Simulation summary

With WC, we obtain for CuAl2-type iron distannide (ferromagnetic (100) planes stacked antiferromagnetically) (remark: doubtful: it includes the strain energy of another functional's geometry) an energy relative to the ferromagnetic start of -33.77 meV per Fe atom.

Calculations on FeNbO6Pb2 (space group Pmm2) (ferromagnetic (001) planes stacked antiferromagnetically) with r2SCAN meta-GGA (remark: doubtful: it includes the strain energy of another functional's geometry) yield an energy relative to the ferromagnetic start of -299.1 meV per Fe atom.

With DFT (PBEsol), we obtain for bismuth ferrite (space group R3c) (ferromagnetic (0001) planes stacked antiferromagnetically) (remark: doubtful) an energy relative to the ferromagnetic start of -315.1 meV per Fe atom.

Calculations on Fe2GaInO6 (space group P-3m1) (nonmagnetic calculation) with DFT (PBEsol) (remark: doubtful) yield an energy relative to the ferromagnetic start of 404.6 meV per Fe atom.

With DFT (PBE), we obtain for hexagonal FeGe (space group P6/mmm) (no spin) (remark: doubtful: it includes the strain energy of another functional's geometry) an energy relative to the ferromagnetic start of 224.6 meV per Fe atom.

With LAK, we obtain for Al8Fe4Zr (space group I4/mmm) (nonmagnetic calculation) (remark: doubtful: it includes the strain energy of another functional's geometry) an energy relative to the ferromagnetic start of 644.3 meV per Fe atom.

Calculations on siderite (FeCO3) (space group R-3c) (spins alternating (0001) planes) with rVV10 (remark: doubtful: it includes the strain energy of another functional's geometry) yield an energy relative to the ferromagnetic start of 10.65 meV per Fe atom.

With DFT-LDA, we obtain for Fe3Pt2 (space group P4/mmm) (nonmagnetic calculation) (remark: doubtful: it includes the strain energy of another functional's geometry) an energy relative to the ferromagnetic start of 235.7 meV per Fe atom.

Calculations on BaBiFeO6Pb (space group F-43m) (ferromagnetic (111) planes stacked antiferromagnetically) with r2SCAN meta-GGA (remark: doubtful: it includes the strain energy of another functional's geometry) yield an energy relative to the ferromagnetic start of -205.3 meV per Fe atom.

Calculations on lanthanum ferrite (space group R-3c) (nonmagnetic calculation) with MS2 (remark: doubtful: it includes the strain energy of another functional's geometry) yield an energy relative to the ferromagnetic start of 211.7 meV per Fe atom.

With DFT (PBEsol), we obtain for ferberite (FeWO4) (space group P2/c) (no spin) (remark: doubtful) an energy relative to the ferromagnetic start of 440.4 meV per Fe atom.

With LDA+U, we obtain for FePO4 (space group Cmcm) (no spin) (remark: doubtful: it includes the strain energy of another functional's geometry) an energy relative to the ferromagnetic start of 2116 meV per Fe atom.

With r2SCAN meta-GGA, we obtain for Bi2Fe2Rb (space group I4/mmm) (ferromagnetic (100) planes stacked antiferromagnetically) (remark: doubtful: it includes the strain energy of another functional's geometry) an energy relative to the ferromagnetic start of 142.0 meV per Fe atom.

With DFT (PBE), we obtain for Fe2LuO4 (space group R-3m) (nonmagnetic calculation) (remark: doubtful: it includes the strain energy of another functional's geometry) an energy relative to the ferromagnetic start of 1197 meV per Fe atom.

With DFT-LDA, we obtain for BrFe2P (space group P4mm) (ferromagnetic (110) planes stacked antiferromagnetically) (remark: doubtful: it includes the strain energy of another functional's geometry) an energy relative to the ferromagnetic start of 59.39 meV per Fe atom.

Calculations on InFeO3 (space group R3c) (no spin) with WC (remark: doubtful: it includes the strain energy of another functional's geometry) yield an energy relative to the ferromagnetic start of 235.7 meV per Fe atom.

Calculations on ferrotapiolite (iron(II) tantalate) (nonmagnetic calculation) with HSE06 hybrid DFT (remark: doubtful: it includes the strain energy of another functional's geometry) yield an energy relative to the ferromagnetic start of 2047 meV per Fe atom.

With DFT (PBE), we obtain for LiFeNbO4 (space group Imma) (no spin) (remark: doubtful) an energy relative to the ferromagnetic start of 363.9 meV per Fe atom.

With DFT-LDA, we obtain for Fe3Se3Tl (space group P63/m) (ferromagnetic (0001) planes stacked antiferromagnetically) (remark: doubtful: it includes the strain energy of another functional's geometry) an energy relative to the ferromagnetic start of 134.4 meV per Fe atom.

Calculations on iron monoantimonide (space group P63/mmc) (ferromagnetic (0001) planes stacked antiferromagnetically) with WC (remark: doubtful: it includes the strain energy of another functional's geometry) yield an energy relative to the ferromagnetic start of 108.8 meV per Fe atom.

Calculations on iron tellurate (space group P42/mnm) (ferromagnetic (100) planes stacked antiferromagnetically) with DFT (PBEsol) (remark: doubtful) yield an energy relative to the ferromagnetic start of 197.1 meV per Fe atom.

With DFT (PBE), we obtain for As2FeRbZr (space group I-4m2) (ferromagnetic (101) planes stacked antiferromagnetically) (remark: doubtful: it includes the strain energy of another functional's geometry) an energy relative to the ferromagnetic start of 69.39 meV per Fe atom.

With DFT-LDA, we obtain for indite (iron indium sulfide) (nonmagnetic calculation) (remark: doubtful: it includes the strain energy of another functional's geometry) an energy relative to the ferromagnetic start of 809.2 meV per Fe atom.

With DFT-LDA, we obtain for Fe3Sn (space group P63/mmc) (nonmagnetic calculation) (remark: doubtful: it includes the strain energy of another functional's geometry) an energy relative to the ferromagnetic start of 291.1 meV per Fe atom.

Calculations on FeNaO6Sn2 (space group C2/c) (nonmagnetic calculation) with DFT (PBEsol) yield an energy relative to the ferromagnetic start of 188.8 meV per Fe atom.